{"compound": "surface-hydroxylated m-HfO2(-111) (2.3 OH_t and 2.3 OH_br per nm²)", "system": "surface O atom (bonded to 3 Hf, and to Si of the adsorbate; 1.3 Å below the adsorbate-free surface's top heavy atom) beside the adsorbed product of the step O-H* + Si(OEt)4 → O-Si(OEt)3* + EtOH, coverage 0.76 × 10¹⁴ cm⁻²", "method": "HSE06 ΔSCF on r²SCAN+rVV10 geometries", "remark": "its lab check passed, but had no case like this; the product may have lower forms", "BE(O 1s) relative to E_vac of the surface prior to adsorption (single-line experimental calibration) [eV]": 535.42, "XPS chemical shift of O 1s from the substrate component [eV]": 0.22}
{"compound": "the reaction cyclo[CH(SiI2)CHCHCHCH]* → cyclo[CH(SiI)CHCHCHCH]* + I* on Si-terminated C54-TiSi2(111)", "method": "optB88-vdW//rev-vdW-DF2", "remark": "the same calculation in rev-vdW-DF2 missed its lab check", "forward activation barrier from the adsorbed reactant [eV]": 0.10}
{"compound": "RhHCl2* dissociation to RhCl2* + H* at the (111) surface of rhodium", "method": "harmonic transition-state theory on RPBE//rev-vdW-DF2", "log10(k_f/s⁻¹) at 200 °C": 12.9, "log10(k_f/s⁻¹) at 300 °C": 13.0, "log10(k_f/s⁻¹) at 400 °C": 13.0, "base-10 logarithm of the per-site reverse rate constant in s⁻¹ at 300 °C and unit coverages": 12.7}
{"compound": "Ni(C5H5)2 as a crystalline solid", "system": "ordered model of a disordered molecular solid, P21/c symmetry, primitive-cell Z = 2", "method": "rev-vdW-DF2", "remark": "this method missed its lab check on differences between like compounds", "Δ_subE_ZPE [kJ/mol]": -3.8}
{"compound": "β-Si3N4(0001) terminated with 6.0 NH2/nm² and 6.0 NH/nm²", "system": "etch step (*N)SiF3 + NH3(g) → *NH + SiF3(NH2)(g) (NH3 breaking the last Si-N back bond; once the site has reacted with 2 HF), 1.50 nm² surface cell", "method": "rev-vdW-DF2//r²SCAN+rVV10", "remark": "r2SCAN+rVV10 missed its lab check on barriers; a higher saddle may lie on the way; the by-product is still bonded; the saddle covers only a later part of the step; the saddle covers only part of the step", "E_a,rev (from the adsorbed products) [eV]": 0.65}
{"compound": "gaseous PtCp(OH)⁻", "system": "doublet, rearranged, anion of: (cyclopentadienyl)(hydroxo)platinum", "method": "ωB97X-D3(BJ)", "minimum internuclear distance r_min(Pt–C) [Å]": 2.166, "Pt–O interatomic distance [Å]": 1.979}
{"compound": "reaction CH* → C* + H* on Si-terminated ZrSi2(021) (axes c < a < b)", "method": "RPBE//rev-vdW-DF2", "remark": "not checked against measurements", "Δ_rE for separately adsorbed species [eV]": 0.19}
{"compound": "O interstitial in amorphous Ga-Zn-O (Ga:Zn = 1:1)", "system": "at a site where it rests at charge 0 as a peroxide ion, with O bonded to Zn at 2.02 Å, Ga at 2.04 Å, Zn at 2.25 Å, and O bonded to Zn at 1.99 Å, Zn at 2.02 Å", "method": "DD-PBE0", "remark": "a learned potential made the glass; not checked against measurements, and a related check on crystals missed; one site in one model", "charge-state transition level (0/−2) under the CBM [eV]": 2.01, "charge-state transition level (0/−2) referenced to the VBM [eV]": 2.42}
{"compound": "reaction dmap* + N2H4* → Hdmap* + NH2NH* on Cu(111)", "system": "Hdmap: 1-dimethylamino-2-propanol, dmap: 1-dimethylamino-2-propoxide", "method": "RPBE//rev-vdW-DF2", "remark": "not checked against measurements", "Δ_rE for separately adsorbed species [eV]": 0.30}
{"compound": "Cl-exchanged hydroxylated wurtzite ZnO(0001) (initially 5.6 bridging OH per nm², 3.7 OH per nm² converted to Cl)", "system": "1.08 nm² surface cell", "method": "r²SCAN+rVV10", "remark": "the polar slab has an unscreened field", "q_Cl from Bader charge analysis, averaged over added Cl with 2 Zn in the first coordination shell [e]": -0.66, "mean Cl-Zn bond length for added chlorine bonded to 2 Zn [Å]": 2.434}
{"compound": "bare GaN(10-10)", "system": "C atom (bonded to 2 O and C, and to N of the surface) of intact adsorbed acetic acid, coverage 1.01 per nm²", "method": "r²SCAN+rVV10", "remark": "at best metastable, as a reacted form is lower", "minimum C–O bond length [Å]": 1.40, "largest bonded C–O distance [Å]": 1.41, "r(C-C) [Å]": 1.52, "bond length between adsorbate C and surface N [Å]": 1.54, "vertical offset Δz from the highest non-H atom of the pre-adsorption surface [Å]": 1.5}
{"compound": "silanol-terminated SiO2 (α-cristobalite, (101) face) with 4.9 single ≡Si–OH sites per nm²", "system": "O atom (in C6H20HfN3O3Zr; bonded to H, Zr and Hf) of the adsorbed product of the step Zr-O-H* + Hf(NMe2)4 → Zr-O-Hf(NMe2)3* + HNMe2 (earlier: ZrCl4 binds at O-H and loses Cl as HCl, then H2O replaces the grafted group's Cl with OH, releasing HCl (three times)), coverage 0.61 × 10¹⁴ cm⁻²", "method": "r²SCAN on r²SCAN+rVV10 geometries", "remark": "the product may have lower forms", "Bader effective charge of oxygen in the ground state [e]": -1.34, "final-state Bader charge of O, including the core-hole charge [e]": -0.86, "core-hole-induced increase in the adsorbate's Bader electron count (overestimates CT)": 0.14}
{"compound": "the gas-phase dissociation HfCl3(SMe) → HfCl3 + SMe", "method": "CCSD(T)//ωB97X-D3(BJ)", "remark": "not checked against measurements", "ΔE_diss(0 K) [eV]": 3.88}
{"compound": "bare (110)-oriented tungsten surface", "system": "C atom (bonded to 2 H and 2 C; C-C 1.52 to 1.53 Å) of intact adsorbed HexSH, coverage 0.88 × 10¹⁴ cm⁻²", "method": "r²SCAN+rVV10", "remark": "at best metastable, as a reacted form is lower", "C–H bond length [Å]": 1.10, "vertical offset Δz from the highest non-H atom of the pre-adsorption surface [Å]": 4.5}
{"compound": "O vacancy near the interface of HfO2/SiO2 on the Si(110) substrate", "system": "amorphous HfO2 side of the first SiO2/HfO2 boundary, interface 2, depth 3.5 Å, site coordinated to 3 Hf", "method": "HISS", "remark": "one site in one model; shallow levels aren't counted; the defect moves or rebonds away from this site; a lower structure may be missing", "most stable charge state over the full Si bandgap [e]": 2}
{"compound": "clean W(110) compared with amorphous SiO2 with an OH density of 4.1 nm⁻²", "system": "initial uptake of HfCl4 after the inhibitor diethyl disulfide (100 Pa; a full layer wherever it stays), precursor supplied at 10 Pa", "method": "transition-state theory on optB88-vdW//r²SCAN+rVV10 (no better than guessing on published processes)", "remark": "r2SCAN+rVV10 missed its lab check on sticking probabilities; first steps on ideal surfaces, not a film's selectivity; one patch of a glass that a learned potential made; the limits are for a further step that takes 1 s or no time; the slab has a lower form; this approach missed its lab check on selectivity; uptake on W(110) is rough", "lower limit of log10 of the uptake-rate ratio W(110)/SiO2 at 150 °C": -13.7, "lower limit of log10 of the uptake-rate ratio W(110)/SiO2 at 250 °C": -14.5, "lower limit of log10 of the uptake-rate ratio W(110)/SiO2 at 350 °C": -15.0, "upper limit of log10(R_W(110)/R_SiO2) for uptake at 150 °C": -3.5, "upper limit of log10(R_W(110)/R_SiO2) for uptake at 250 °C": -3.7, "upper limit of log10(R_W(110)/R_SiO2) for uptake at 350 °C": -3.7}
{"compound": "amorphous InGaZnO4 (cooled at 3 K/ps)", "system": "O atom (neighbours Zn at 1.99 Å (which has 4 O), Zn at 2.00 Å (4 O), Ga at 2.06 Å (5 O), In at 2.25 Å (5 O); 2.3 Å from the defect) at an O vacancy (charge +2; the missing O was bonded to 1 In, 1 Ga and 2 Zn; nearest metals Zn at 1.8 Å, Zn at 1.8 Å, Ga at 2.7 Å, In at 3.0 Å and Zn at 3.0 Å), 1 eV broadening, energy scale calibrated to ZnO's measured peak", "method": "LAK with a full core hole on r²SCAN geometries", "remark": "such values missed their lab check; a learned potential made the glass; includes a lasting rearrangement of the glass", "O K-edge absorption threshold (taken at a cross-section of 0.25 Mb) [eV]": 531.69, "O K-edge XAS intensity-weighted average energy (IWAE, 528–548 eV) [eV]": 538.29, "E_peak (O K-edge XAS, peak 1 of 3) [eV]": 533.3, "hν at the 2nd of 3 O K-edge absorption maxima [eV]": 535.9, "O K-edge absorption peak energy (3rd of 3 peaks) [eV]": 540.6}
{"compound": "(Be, Sn)-codoped w-GaN with Be on 16.7% and Sn on 16.7% of cation sites", "system": "stress-free, single Ga32Be8Sn8N48 special quasirandom structure, collective polarization reversal through the hexagonal-BN-like intermediate", "method": "r²SCAN+rVV10", "remark": "this method missed its lab check; real films switch at far lower fields", "intrinsic coercive field for forward switching, from the steepest slope of the energy path [MV/cm]": 32.8, "intrinsic switching field from the maximum slope of the energy path, backward [MV/cm]": 32.3}
{"compound": "the gas-phase dissociative ionization e⁻ + BMe2(SiCl3) → BMe(SiCl3)⁺ + CH3 + 2 e⁻", "method": "PBE0-D3(BJ)//ωB97X-D3(BJ)", "remark": "not checked against measurements", "thermochemical reaction threshold ΔE(0 K) [eV]": 11.31}
{"compound": "hydroxylated monoclinic ZrO2 (-111) slab, 4.5 bridging OH per nm², 4.5 OH per nm² replaced by F", "system": "reaction OH(surface) + HF(g) → F(surface) + H2O(g), 1.33 nm² surface cell", "method": "RPBE//r²SCAN+rVV10", "remark": "not checked against measurements", "mean ΔE_rxn from zero up to this coverage [eV]": -0.55, "average reaction energy from 3.0 per nm² to this coverage [eV]": -0.49}
{"compound": "cubic yttrium oxide", "system": "Sc_Y, substitutional 8a site bonded to 6 O, mean bond length at the site 2.28 Å, atoms exchanged with the pure elemental phases", "method": "HSE06", "remark": "a hybrid suits this metal reservoir poorly; not checked against measurements", "formation energy with the Fermi level at midgap [eV]": 0.27, "stable charge state q at midgap E_F [e]": 0.00, "E_form at the VBM (q = 0) [eV]": 0.27}
{"compound": "amorphous InGaZnO_x (In/Ga/Zn molar ratio 1/3/6)", "system": "O atom (bonded to 1 Ga and 2 Zn; 3.95 Å from the defect) at an O vacancy (charge +2; the missing O was bonded to 4 Zn; nearest metals Zn at 2.2 Å, Zn at 2.3 Å, Zn at 2.5 Å, Zn at 2.6 Å and Zn at 2.7 Å)", "method": "r²SCAN", "remark": "such values missed their lab check; a learned potential made the glass", "¹⁷O QCC (C_Q) [MHz]": 5.07, "asymmetry parameter η of the electric field gradient tensor": 0.54}
{"compound": "zinc selenide", "system": "Sb_Zn", "method": "DD-RSH-CAM", "PL FWHM (300 K, hole capture, initial charge 0) [eV]": 0.40}
{"compound": "β-Ga2O3 (C2/m) with Br on 2.78% of the O sites (1.6×10²¹ cm⁻³)", "system": "periodic array of neutral dopants, site beside 3 Ga (1 of them tetrahedral), at the undoped r2SCAN lattice, no spin-orbit coupling", "method": "r²SCAN", "remark": "not checked against measurements; forms that distort the whole host were lower", "number of delocalised electrons contributed per dopant": 1}
{"compound": "wurtzite AlN", "space_group": "P63mc", "system": "B on Al's site next to a vacancy of Al, charge -2, spin 1/2, about C1 symmetry, nucleus: Al with 4 N at 1.88 to 1.94 Å, 1.94 Å from the atom with the most spin", "method": "HSE06", "²⁷Al quadrupolar coupling constant [MHz]": 5.40, "η_Q": 0.40, "Voronoi spin population of the atom [electrons]": 0.000, "atomic s spin population ρ_s (PAW sphere) [electrons]": -0.003, "integrated p spin density inside the atomic PAW sphere [electrons]": -0.005, "d-projected spin magnetization within the atom's PAW sphere [electrons]": 0.003}
{"compound": "O vacancy near the interface of SiO2 on 4H-SiC, polar (0001)/(000-1) faces", "system": "2.6 Å into the amorphous SiO2 from interface 1, the Si face, (0001), of 4H-SiC against SiO2, at a site bonded to 2 Si, Fermi level at the VBM of 4H-SiC, against O2 molecules", "method": "HSE06", "remark": "one site in one model; not converged with the cell's size; not checked against measurements", "formation energy, charge state +2 [eV]": 4.10}
{"compound": "surface reaction MoO(OH)Cl2(ads) → MoO(OH)Cl(ads) + Cl(ads) on the Mo/N-terminated (001) plane of β-Mo2N", "method": "rev-vdW-DF2", "remark": "this method puts whole depositions too far uphill", "Δ_rE for separately adsorbed species [eV]": 0.18}
{"compound": "O interstitial in amorphous In-Ga-O (In:Ga = 1:1)", "system": "site whose q = 0 optimized structure is a peroxide, cation distances 2.00 Å (Ga) and 2.16 Å (In) for one O, 2.22, 2.34 and 2.53 Å (all In) for the other, n-type limit with E_F at the CBM, ½O2 reservoir", "method": "HISS", "remark": "a learned potential made the glass; not checked against measurements, and a related check on crystals missed; a single hole may be bound too weakly; one site in one model", "formation energy of the defect in the -1 charge state [eV]": 0.06}
{"compound": "Si(111) surface covered with adsorbed hydrogen", "system": "reaction Ge2H6(g) + H* → GeH3* + GeH4(g) (exchange with a surface group; the molecule's Ge atom gives one of its own H atoms to the leaving group, and takes the surface's) at a surface Si atom, 1.15 nm² surface cell", "method": "rev-vdW-DF2//r²SCAN+rVV10", "remark": "not checked against measurements; the saddle covers only part of the step", "activation energy from the adsorbed state [eV]": 1.36, "energy of the transition state above the separated reactants [eV]": 1.13, "activation energy of the reverse reaction starting from the adsorbed products [eV]": 1.47, "ΔE‡_overall, largest rise from any state to a subsequent one, desorption step included [eV]": 1.36}
{"compound": "the transition state of the gas-phase silylation Ni(CH2CHCH2)2 + SiH4 → Ni(CH2CHCH2)(SiH3) + CH3CHCH2", "system": "singlet path", "method": "ωB97X-D3(BJ)", "Ni···C separation in the bond undergoing cleavage [Å]": 2.00, "Ni-C Mayer bond order (breaking bond)": 1.52, "H···Si separation in the bond undergoing cleavage [Å]": 2.30, "H-Si Mayer bond order (breaking bond)": 0.15, "length of the forming Ni–Si bond [Å]": 2.21, "Mayer's bond order for the nascent nickel-silicon bond": 0.71}
{"compound": "elementary step WO2* + * → WO* + O* on tetragonal WSi2(112) with Si termination", "method": "optB88-vdW//rev-vdW-DF2", "remark": "this method puts whole depositions too far uphill; the surface itself rearranges", "Δ_rE for separately adsorbed species [eV]": 0.20}
{"compound": "scission of SiH2I2* into SiH2I* and I* on the (100) face of the δ phase of Ni2Si terminated by Ni (axes b < a < c)", "method": "harmonic transition-state theory on RPBE//rev-vdW-DF2", "remark": "an adsorbate has partly split; it probably has a faster way to split", "log10(k_f/s⁻¹) at 200 °C": 9.6, "log10(k_f/s⁻¹) at 300 °C": 10.1, "log10(k_f/s⁻¹) at 400 °C": 10.5}